Al$_{5}$Cu$_{4}$Ni in Cm, No. 8, (010) facet, 6.1 Å thick layer by DFT-r2SCAN → work function φ 4.77 eV
Ta$_{2}$NbO$_{6}$ in P$\bar{3}$m1, No. 164, (10$\bar{1}$0) facet, 12.6 Å thick layer by DFT-r2SCAN → work function φ 4.13 eV
NiCoSi$_{4}$ in R$\bar{3}$m, No. 166, (11$\bar{2}$0) facet, 3.8 Å thick layer by rev-vdW-DF2 → work function φ 4.74 eV
In$_{3}$Sc, thin film exposing the (111) face, approx. thickness 13 Å, Mg instead of the outermost In by DFT-PBE → work function φ 3.78 eV
Rh$_{4}$Ru$_{3}$ in C2/m, No. 12, (100) facet, 13.4 Å thick layer by DFT (LDA) → work function φ 4.83 eV
VNiSi in F-43m, (110) surface, 9.6 Å film by DFT-PBEsol → work function φ 4.77 eV
TaSnTiS$_{6}$ in R3, No. 146, nanosheet, 1-layer by r2SCAN+D3(BJ) (remark: doubtful) → work function φ 5.68 eV
MoTi, thin film exposing the (001) face, approximately 10 Å thick, {211} in cubic notation, with aluminum replacing the outermost titanium by DFT-PBE → work function φ 4.42 eV